When monoclinic SrPbLuTaO6 (P2_1, No. 4) is calculated with HSE06, the net moment is 0.0 μB per atom.
When Ti2NbCN2 (P-3m1) is calculated with r2SCAN, the net moment is 0.0 μB per atom.
When tetragonal thorium disilicide (I4_1/amd, No. 141) is calculated with r2SCAN, the net moment is 0.0 μB per atom.
We ran r2SCAN on tetragonal MoAlP (I4mm, No. 107) and found that its net moment is 0.0 μB per atom.
We ran r2SCAN+rVV10 on triclinic Sr3Ag8TiNb3O13 (P-1, No. 2) and found that its net moment is 0.0 μB per atom.
We ran r2SCAN on La4Y2O9 (C2/m) and found that its net moment is 0.0 μB per atom.
We ran HSE06 on ScAlTeO6 (P312) and found that its net moment is 0.0 μB per atom.
We ran r2SCAN on rhombohedral NaInS2 (R-3m, No. 166) and found that its net moment is 0.0 μB per atom.